Relaxed structures from a DFT study of Mn on Si's site at the perfect 60° dislocation in Si (Fd-3m)

They can include metastable forms and reference structures, such as a clean host or a free molecule. Learned potentials proposed many of the starting structures, and made any amorphous part.

The defect in the dipole's cell (MnSi575, charge +1, net moment 4 μB), relaxed in r2SCAN:
576
Lattice="18.2425 -18.9558 -1.0481 21.6862 18.9558 0.6063 0 0 15.3992" pbc="T T T"
Si 17.63 -2.762 -0.058
Si 23.811 -0.427 -0.141
Si 25.94 0.422 -0.118
Si 19.806 -16.199 -0.005
Si 15.411 -15.431 0.021
Si 22.095 -15.4 0.014
Si 20.043 -6.727 0.05
Si 15.478 -3.597 0.004
Si 22.103 -3.571 -0.024
Si 24.311 -2.756 0.006
Si 15.611 -13.084 0.112
Si 22.265 -13.032 0.064
Si 17.823 -12.254 0.073
Si 24.542 -12.27 0.11
Si 17.878 -9.894 0.096
Si 24.591 -9.875 0.109
Si 20.091 -9.09 0.077
Si 13.495 -6.834 0.136
Si 26.844 -6.649 0.132
Si 15.638 -5.951 0.081
Si 22.256 -5.934 0.054
Si 11.298 -3.178 0.138
Si 13.53 -9.154 0.162
Si 26.849 -9.076 0.172
Si 29.096 -5.758 0.198
Si 29.101 -3.3 0.161
Si 11.33 -9.887 0.327
Si 10.894 -0.929 0.328
Si 31.536 -2.63 0.353
Si 32.221 -0.319 0.45
Si 9.127 -6.146 0.468
Si 38.785 -0.425 0.501
Si 34.488 0.399 0.511
Si 6.913 -6.794 0.588
Si 9.144 -3.859 0.58
Si 4.991 -2.742 0.749
Si 34.852 2.746 0.66
Si 30.741 3.823 0.857
Si 33.003 6.762 0.86
Si 5.432 -0.407 0.962
Si 7.708 0.314 1.035
Si 1.135 0.413 0.963
Si 30.789 6.11 0.977
Si 8.398 2.622 1.132
Si 28.598 9.852 1.115
Si 10.846 3.291 1.346
Si 10.842 5.744 1.301
Si 26.471 6.737 1.265
Si 13.089 9.059 1.322
Si 26.416 9.076 1.267
Si 24.304 13.068 1.339
Si 29.05 0.841 1.421
Si 28.615 3.098 1.389
Si 17.683 5.911 1.442
Si 24.305 5.925 1.401
Si 13.097 6.633 1.367
Si 19.895 6.708 1.44
Si 19.841 9.071 1.404
Si 15.346 9.86 1.379
Si 22.052 9.877 1.375
Si 22.099 12.237 1.392
Si 15.391 12.255 1.374
Si 17.665 13.019 1.412
Si 24.459 15.42 1.412
Si 15.633 2.726 1.504
Si 17.844 3.546 1.527
Si 24.455 3.577 1.523
Si 17.83 15.388 1.457
Si 20.115 16.187 1.468
Si 22.309 2.738 1.569
Si 13.98 -0.455 1.676
Si 20.534 -0.42 1.746
Si 16.12 0.389 1.671
Si 27.137 -0.337 1.849
Si 22.708 0.397 1.768
Si 16.475 -16.234 1.929
Si 18.724 -15.4 1.922
Si 18.755 -3.571 1.884
Si 14.379 -2.806 1.924
Si 20.94 -2.766 1.879
Si 18.913 -13.041 1.988
Si 21.155 -12.241 1.989
Si 21.21 -9.874 2.002
Si 16.79 -9.098 2.028
Si 23.45 -9.088 2.024
Si 16.735 -6.744 2.007
Si 23.413 -6.71 1.991
Si 18.92 -5.931 1.967
Si 25.648 -5.899 2.035
Si 12.365 -3.904 2.042
Si 25.535 -3.518 1.963
Si 27.776 -2.638 2.03
Si 14.567 -12.26 2.05
Si 14.605 -9.924 2.083
Si 27.973 -9.922 2.117
Si 30.23 -6.621 2.145
Si 12.435 -6.186 2.114
Si 32.52 -5.882 2.247
Si 10.234 -9.159 2.289
Si 32.642 -3.494 2.282
Si 34.987 -2.761 2.342
Si 31.228 0.682 2.329
Si 10.229 -6.859 2.356
Si 35.497 -0.429 2.429
Si 37.761 0.38 2.444
Si 5.868 -5.965 2.534
Si 8.127 -2.95 2.539
Si 5.941 -3.637 2.639
Si 33.944 3.619 2.641
Si 31.746 2.937 2.719
Si 10.848 -0.892 2.774
Si 34.048 5.947 2.754
Si 2.182 -0.394 2.889
Si 4.471 0.409 2.929
Si 8.568 -0.667 2.954
Si 4.942 2.746 2.987
Si 29.709 6.83 2.951
Si 29.696 9.132 3.018
Si 7.293 3.467 3.057
Si 7.415 5.858 3.092
Si 27.544 6.051 3.223
Si 9.707 6.598 3.201
Si 11.963 9.9 3.228
Si 25.323 9.909 3.188
Si 25.353 12.243 3.237
Si 12.158 2.627 3.328
Si 14.291 5.877 3.314
Si 23.199 6.727 3.322
Si 16.486 9.07 3.314
Si 23.143 9.08 3.292
Si 18.725 9.858 3.328
Si 18.775 12.227 3.334
Si 21.015 13.028 3.327
Si 14.41 3.495 3.396
Si 27.626 3.734 3.381
Si 21.015 5.914 3.371
Si 16.528 6.689 3.354
Si 21.189 15.39 3.383
Si 23.431 16.224 3.362
Si 12.695 0.308 3.505
Si 18.998 2.746 3.481
Si 25.549 2.788 3.467
Si 21.18 3.556 3.471
Si 17.224 -0.423 3.641
Si 19.387 0.399 3.643
Si 23.898 -0.403 3.723
Si 19.794 -16.196 3.842
Si 22.105 -3.562 3.827
Si 17.637 -2.766 3.8
Si 26.054 0.475 3.753
Si 15.457 -15.432 3.879
Si 22.084 -15.395 3.861
Si 22.26 -13.03 3.914
Si 17.832 -12.252 3.924
Si 17.883 -9.891 3.946
Si 20.096 -9.087 3.926
Si 20.046 -6.722 3.897
Si 15.641 -5.954 3.937
Si 22.259 -5.928 3.903
Si 15.489 -3.599 3.851
Si 11.224 -2.993 3.852
Si 24.319 -2.749 3.858
Si 15.622 -13.078 3.956
Si 24.537 -12.269 3.958
Si 24.587 -9.877 3.959
Si 13.542 -9.179 4.041
Si 26.845 -9.081 4.022
Si 13.512 -6.868 4.041
Si 26.837 -6.658 3.981
Si 29.09 -5.772 4.045
Si 29.082 -3.324 4.002
Si 11.336 -9.9 4.181
Si 31.512 -2.656 4.197
Si 32.102 -0.331 4.247
Si 9.139 -6.089 4.307
Si 34.425 0.4 4.334
Si 6.925 -6.748 4.432
Si 9.139 -3.791 4.406
Si 38.798 -0.429 4.358
Si 34.92 2.731 4.532
Si 5.015 -2.744 4.61
Si 30.799 3.787 4.721
Si 33.013 6.747 4.715
Si 1.125 0.417 4.81
Si 30.8 6.085 4.833
Si 5.53 -0.419 4.851
Si 7.876 0.293 4.97
Si 8.429 2.629 4.991
Si 28.601 9.9 4.964
Si 26.419 6.875 5.103
Si 26.394 9.182 5.111
Si 10.86 3.299 5.204
Si 10.848 5.749 5.155
Si 24.299 5.946 5.249
Si 13.101 6.635 5.218
Si 13.091 9.06 5.173
Si 15.348 9.858 5.23
Si 22.055 9.877 5.226
Si 22.101 12.239 5.243
Si 15.395 12.25 5.226
Si 24.312 13.061 5.187
Si 28.728 2.969 5.291
Si 17.683 5.909 5.295
Si 19.897 6.706 5.293
Si 19.843 9.072 5.255
Si 17.668 13.015 5.262
Si 17.835 15.381 5.308
Si 24.474 15.418 5.267
Si 20.117 16.185 5.318
Si 15.629 2.729 5.36
Si 22.304 2.752 5.415
Si 17.85 3.542 5.392
Si 24.446 3.593 5.372
Si 13.85 -0.496 5.502
Si 16.02 0.38 5.511
Si 20.546 -0.416 5.582
Si 22.706 0.409 5.589
Si 18.762 -3.57 5.739
Si 20.945 -2.762 5.731
Si 27.239 -0.332 5.719
Si 16.49 -16.234 5.798
Si 18.734 -15.403 5.785
Si 18.914 -13.042 5.843
Si 21.156 -12.242 5.843
Si 23.413 -6.708 5.843
Si 18.93 -5.929 5.819
Si 12.295 -3.729 5.806
Si 25.539 -3.514 5.813
Si 14.384 -2.805 5.763
Si 14.591 -12.271 5.906
Si 14.628 -9.945 5.943
Si 21.21 -9.873 5.855
Si 16.799 -9.093 5.879
Si 23.45 -9.088 5.876
Si 16.746 -6.738 5.858
Si 12.391 -6.054 5.93
Si 25.649 -5.896 5.886
Si 27.787 -2.649 5.879
Si 27.973 -9.92 5.967
Si 30.23 -6.62 5.996
Si 10.243 -9.133 6.127
Si 32.521 -5.881 6.095
Si 32.643 -3.493 6.128
Si 10.224 -6.831 6.194
Si 34.988 -2.762 6.188
Si 31.372 0.648 6.231
Si 35.471 -0.427 6.255
Si 37.751 0.381 6.285
Si 5.883 -5.945 6.392
Si 8.189 -2.941 6.414
Si 29.092 0.881 6.397
Si 5.985 -3.617 6.503
Si 34.008 3.629 6.501
Si 31.828 2.936 6.574
Si 34.072 5.955 6.608
Si 2.161 -0.396 6.723
Si 4.431 0.417 6.741
Si 4.936 2.749 6.828
Si 29.714 6.865 6.78
Si 8.771 -0.717 6.912
Si 7.29 3.48 6.897
Si 7.412 5.866 6.938
Si 29.705 9.163 6.855
Si 27.509 6.194 7.02
Si 27.578 3.914 7.056
Si 9.705 6.603 7.05
Si 23.148 9.089 7.148
Si 11.963 9.902 7.079
Si 25.322 9.938 7.062
Si 25.362 12.268 7.101
Si 12.157 2.598 7.186
Si 14.402 3.486 7.249
Si 14.288 5.871 7.167
Si 21.025 5.918 7.227
Si 16.524 6.687 7.206
Si 23.208 6.734 7.18
Si 16.485 9.067 7.165
Si 18.723 9.857 7.179
Si 18.773 12.226 7.187
Si 21.013 13.026 7.178
Si 21.182 15.387 7.234
Si 23.42 16.219 7.206
Si 19.031 2.753 7.345
Si 25.584 2.796 7.288
Si 21.226 3.562 7.346
Si 12.758 0.285 7.429
Si 17.231 -0.412 7.462
Si 23.83 -0.4 7.549
Si 19.411 0.404 7.482
Si 25.968 0.445 7.55
Si 17.634 -2.755 7.645
Si 19.805 -16.202 7.702
Si 22.094 -15.402 7.717
Si 15.483 -3.59 7.707
Si 22.11 -3.558 7.678
Si 24.319 -2.738 7.703
Si 15.461 -15.434 7.751
Si 15.624 -13.083 7.82
Si 22.265 -13.034 7.767
Si 17.832 -12.25 7.779
Si 24.541 -12.271 7.811
Si 17.883 -9.89 7.8
Si 24.59 -9.876 7.811
Si 20.096 -9.085 7.78
Si 13.503 -6.824 7.836
Si 20.048 -6.721 7.752
Si 26.842 -6.65 7.832
Si 15.645 -5.943 7.782
Si 22.26 -5.925 7.755
Si 11.302 -3.169 7.838
Si 13.543 -9.142 7.86
Si 26.848 -9.077 7.874
Si 29.096 -5.763 7.897
Si 29.099 -3.309 7.853
Si 11.343 -9.868 8.023
Si 31.538 -2.644 8.049
Si 10.894 -0.921 8.029
Si 32.222 -0.337 8.148
Si 9.132 -6.13 8.169
Si 38.785 -0.425 8.215
Si 34.493 0.392 8.212
Si 6.916 -6.764 8.288
Si 9.147 -3.846 8.281
Si 4.991 -2.743 8.449
Si 34.925 2.729 8.407
Si 30.825 3.855 8.513
Si 33.026 6.783 8.552
Si 5.431 -0.407 8.662
Si 7.707 0.313 8.734
Si 1.136 0.409 8.67
Si 30.812 6.142 8.666
Si 29.047 0.938 8.844
Si 8.394 2.622 8.831
Si 28.6 9.89 8.814
Si 28.663 3.197 8.933
Si 10.843 3.291 9.045
Si 10.841 5.744 9.001
Si 26.431 6.872 8.976
Si 13.089 9.059 9.023
Si 26.397 9.177 8.98
Si 24.306 13.067 9.045
Si 17.685 5.914 9.144
Si 24.315 5.947 9.108
Si 13.096 6.633 9.067
Si 19.897 6.71 9.143
Si 19.842 9.074 9.106
Si 15.346 9.859 9.081
Si 22.053 9.879 9.078
Si 22.099 12.239 9.093
Si 15.393 12.253 9.078
Si 17.667 13.019 9.115
Si 24.459 15.419 9.114
Si 15.634 2.729 9.207
Si 17.846 3.549 9.234
Si 24.573 3.604 9.248
Si 17.831 15.388 9.163
Si 20.116 16.186 9.172
Si 22.396 2.765 9.296
Si 13.981 -0.45 9.379
Si 16.121 0.392 9.375
Si 20.568 -0.4 9.454
Si 27.21 -0.283 9.489
Si 22.754 0.42 9.475
Si 18.735 -15.4 9.638
Si 18.766 -3.559 9.587
Si 14.383 -2.799 9.626
Si 20.954 -2.75 9.582
Si 16.492 -16.237 9.662
Si 18.918 -13.039 9.694
Si 21.159 -12.237 9.692
Si 21.216 -9.868 9.704
Si 16.79 -9.094 9.73
Si 23.455 -9.078 9.725
Si 16.739 -6.739 9.709
Si 23.423 -6.696 9.691
Si 18.925 -5.922 9.669
Si 25.658 -5.879 9.734
Si 12.37 -3.894 9.743
Si 25.555 -3.49 9.658
Si 27.797 -2.604 9.717
Si 14.565 -12.259 9.751
Si 14.604 -9.923 9.785
Si 27.973 -9.922 9.817
Si 30.23 -6.621 9.846
Si 12.444 -6.174 9.813
Si 10.251 -9.132 9.984
Si 32.519 -5.881 9.95
Si 32.637 -3.493 9.986
Si 34.982 -2.761 10.047
Si 31.162 0.717 9.955
Si 10.24 -6.837 10.056
Si 35.471 -0.426 10.147
Si 5.867 -5.959 10.242
Si 8.127 -2.947 10.242
Si 37.747 0.381 10.156
Si 5.94 -3.633 10.342
Si 33.929 3.622 10.343
Si 31.719 2.947 10.409
Si 10.846 -0.891 10.475
Si 34.043 5.946 10.451
Si 2.185 -0.397 10.594
Si 4.473 0.407 10.632
Si 29.74 6.9 10.631
Si 8.567 -0.665 10.655
Si 4.944 2.744 10.69
Si 29.715 9.188 10.713
Si 7.293 3.467 10.758
Si 7.416 5.857 10.793
Si 27.558 6.188 10.883
Si 9.707 6.598 10.902
Si 11.963 9.901 10.929
Si 25.319 9.925 10.926
Si 12.153 2.627 11.027
Si 27.879 3.927 10.963
Si 14.29 5.877 11.014
Si 23.202 6.729 11.03
Si 16.485 9.07 11.016
Si 23.143 9.083 10.997
Si 18.724 9.858 11.03
Si 18.776 12.227 11.037
Si 25.35 12.255 10.957
Si 21.016 13.028 11.03
Si 14.403 3.495 11.094
Si 21.018 5.917 11.074
Si 16.526 6.69 11.055
Si 21.19 15.389 11.087
Si 23.433 16.22 11.067
Si 12.692 0.308 11.206
Si 19.016 2.748 11.178
Si 25.772 2.878 11.224
Si 21.205 3.559 11.171
Si 17.229 -0.423 11.34
Si 19.396 0.4 11.342
Si 23.983 -0.348 11.43
Si 26.177 0.54 11.439
Si 22.132 -3.53 11.527
Si 17.636 -2.768 11.5
Si 19.806 -16.196 11.551
Si 15.426 -15.431 11.59
Si 22.092 -15.394 11.565
Si 22.264 -13.028 11.615
Si 17.828 -12.249 11.625
Si 17.885 -9.886 11.647
Si 20.1 -9.077 11.626
Si 20.058 -6.708 11.597
Si 15.632 -5.964 11.638
Si 22.275 -5.905 11.602
Si 15.487 -3.605 11.551
Si 11.223 -2.993 11.553
Si 24.357 -2.708 11.557
Si 15.614 -13.077 11.658
Si 24.54 -12.266 11.658
Si 24.59 -9.873 11.658
Si 13.516 -9.203 11.74
Si 26.847 -9.076 11.722
Si 13.501 -6.886 11.741
Si 26.84 -6.65 11.68
Si 29.089 -5.764 11.744
Si 29.088 -3.312 11.693
Si 11.303 -9.938 11.876
Si 31.497 -2.638 11.891
Si 31.994 -0.289 11.926
Si 9.138 -6.09 12.01
Si 34.354 0.415 12.034
Si 6.924 -6.75 12.138
Si 9.137 -3.792 12.108
Si 38.795 -0.431 12.061
Si 34.87 2.743 12.247
Si 5.016 -2.745 12.315
Si 30.449 3.696 12.267
Si 32.956 6.697 12.403
Si 1.124 0.418 12.511
Si 30.732 6.003 12.505
Si 5.533 -0.42 12.553
Si 7.878 0.292 12.673
Si 8.43 2.628 12.692
Si 28.604 9.898 12.67
Mn 28.376 2.427 12.777
Si 26.449 6.832 12.84
Si 26.409 9.15 12.831
Si 10.859 3.299 12.904
Si 10.848 5.748 12.855
Si 13.1 6.635 12.918
Si 13.09 9.06 12.873
Si 15.346 9.859 12.931
Si 22.053 9.876 12.929
Si 22.101 12.237 12.945
Si 15.393 12.252 12.929
Si 24.312 13.062 12.904
Si 17.68 5.907 12.993
Si 24.31 5.944 12.951
Si 19.894 6.705 12.993
Si 19.841 9.071 12.956
Si 17.666 13.014 12.964
Si 17.832 15.381 13.011
Si 24.475 15.417 12.976
Si 20.114 16.183 13.019
Si 15.622 2.725 13.052
Si 22.344 2.756 13.102
Si 17.842 3.539 13.078
Si 24.503 3.593 13.076
Si 13.847 -0.502 13.199
Si 16.015 0.376 13.206
Si 20.565 -0.412 13.274
Si 22.733 0.413 13.285
Si 18.765 -3.569 13.436
Si 20.951 -2.76 13.429
Si 16.479 -16.232 13.493
Si 18.728 -15.4 13.482
Si 18.913 -13.04 13.541
Si 21.157 -12.238 13.541
Si 23.424 -6.695 13.542
Si 18.929 -5.929 13.517
Si 12.29 -3.741 13.505
Si 25.562 -3.485 13.516
Si 14.378 -2.813 13.462
Si 27.29 -0.268 13.473
Si 14.569 -12.275 13.601
Si 14.616 -9.951 13.641
Si 21.214 -9.868 13.553
Si 16.791 -9.096 13.577
Si 23.456 -9.078 13.574
Si 16.744 -6.741 13.557
Si 12.381 -6.069 13.629
Si 25.662 -5.877 13.586
Si 27.821 -2.613 13.578
Si 27.974 -9.917 13.666
Si 30.229 -6.614 13.695
Si 10.227 -9.161 13.827
Si 32.517 -5.87 13.793
Si 32.635 -3.477 13.824
Si 10.216 -6.854 13.893
Si 34.981 -2.755 13.885
Si 35.442 -0.416 13.941
Si 37.733 0.384 13.977
Si 31.32 0.683 13.953
Si 5.884 -5.953 14.098
Si 8.188 -2.945 14.116
Si 5.984 -3.623 14.207
Si 31.601 2.988 14.201
Si 33.849 3.644 14.164
Si 34.041 5.954 14.304
Si 2.164 -0.393 14.421
Si 4.434 0.419 14.44
Si 29.084 0.873 14.464
Si 4.943 2.75 14.53
Si 29.696 6.809 14.472
Si 8.77 -0.721 14.613
Si 7.294 3.481 14.598
Si 7.415 5.867 14.638
Si 29.692 9.117 14.552
Si 27.549 5.976 14.697
Si 9.707 6.605 14.75
Si 27.665 3.635 14.761
Si 23.149 9.083 14.846
Si 11.963 9.906 14.778
Si 25.334 9.907 14.777
Si 25.367 12.246 14.809
Si 12.157 2.594 14.885
Si 14.4 3.483 14.946
Si 14.287 5.868 14.865
Si 21.023 5.914 14.923
Si 16.522 6.685 14.904
Si 23.207 6.729 14.878
Si 16.483 9.065 14.864
Si 18.721 9.855 14.879
Si 18.772 12.223 14.886
Si 21.011 13.025 14.878
Si 21.182 15.385 14.933
Si 23.418 16.224 14.907
Si 19.015 2.747 15.023
Si 25.558 2.766 15.023
Si 21.205 3.554 15.015
Si 12.757 0.28 15.127
Si 17.226 -0.418 15.153
Si 19.405 0.399 15.168
